DFT results

Q: What does TM give for the (110) face of intermetallic Ir3ZnGa2 in P4/mmm, no. 123 (6.4 Å film) (remark: doubtful: it includes the strain energy of another functional's geometry)?
A: The surface energy is 2.22 J/m2.